{"formula": "orthorhombic Sn4Ag4Y2La", "sg": "Immm", "xc": "DFT-r2SCAN", "perceptual lightness L*": 75, "CIE 1976 a* coordinate": 1, "yellowness (b*)": -3, "C*": 3}
{"formula": "monoclinic VCrLi2S4", "sg": "C2/m", "xc": "DFT-r2SCAN", "d_NN(Cr–S) [Å]": 2.42, "d_NN(V–S) [Å]": 2.43, "d_NN(Li–S) [Å]": 2.58}
{"formula": "tetragonal ZnNi9Si2", "sg": "P4/mmm", "xc": "DFT-r2SCAN", "fractional change in magnetic moment per fractional change in volume": 1.29, "bulk modulus −V(∂P/∂V) [GPa]": 221}
{"formula": "cubic GaZnPtRh", "sg": "F-43m", "xc": "DFT-r2SCAN", "DOS at E_F [per eV per atom]": 0.61}
{"formula": "rhombohedral NiP2O7", "sg": "R-3", "xc": "r2SCAN+U", "electron eff. mass (ab plane) [m_0]": 2.5, "electron effective mass along c [m_0]": 1.6}
{"formula": "RbNa2(O2)2", "sg": "P1", "xc": "DFT-HSE06", "computed direct band gap [eV]": 0.21}
{"formula": "orthorhombic AlBiPb2S5", "sg": "Cmc2_1", "xc": "DFT-r2SCAN", "V/N [Å³/atom]": 24.5}
{"formula": "tetragonal AlAgY2", "sg": "P4/mmm", "xc": "DFT-r2SCAN", "ρλ figure of merit along the worst transport axis [×10⁻¹⁶ Ω m²]": 14.8}
{"formula": "orthorhombic MnLiCs2O4", "sg": "Cmc2_1", "xc": "r2SCAN+U", "average electron effective mass [m_0]": 4.40}
{"formula": "trigonal Ag2GeTeO6", "sg": "P-31c", "xc": "DFT-r2SCAN", "average electron effective mass [m_0]": 0.27}
{"formula": "triclinic C2H3KN8O2", "sg": "P-1", "xc": "r2SCAN+rVV10", "hole effective mass at 4° from the a axis [m_0]": 4.4, "effective hole mass along a direction tilted 8° from the c axis [m_0]": 9.9}
{"formula": "trigonal IrGaYO6", "sg": "P-31c", "xc": "DFT-r2SCAN", "magnitude of the Ir spin magnetic moment with spin-orbit coupling [μ_B]": 1.03, "magnitude of the O spin magnetic moment with spin-orbit coupling [μ_B]": 0.15}
{"formula": "tetragonal Zn11Zr", "sg": "I4_1/amd", "xc": "DFT-r2SCAN", "perceptual lightness L*": 83, "CIE 1976 a* coordinate": 0.00, "yellowness (b*)": -3, "C*": 3}
{"formula": "monoclinic potassium amide", "sg": "P2_1/m", "xc": "r2SCAN+rVV10 shifted to the HSE06 gap", "direct optical absorption onset E_onset at 1 μm⁻¹ [eV]": 3.71, "computed E_onset − E_g [eV]": 0.03, "direct optical absorption onset E_onset at 10 μm⁻¹ [eV]": 5.94, "coefficient of direct absorption for 589 nm light [per μm]": 0.00, "ideal solar conversion efficiency of a 0.5 micron thick PV cell without phonon-assisted absorption [%]": 0.5}
{"formula": "tetragonal FeMn2Ti3", "sg": "P4/mmm", "xc": "DFT-r2SCAN", "C_abs/V of a small sphere in water (400–700 nm) [μm²/μm³]": 11, "C_abs/V of a small sphere in water (700–1350 nm) [μm²/μm³]": 6.4}
{"formula": "monoclinic Al3Ni2Ca2", "sg": "C2/m", "xc": "DFT-r2SCAN", "elastic constant C46 [GPa]": 3.2}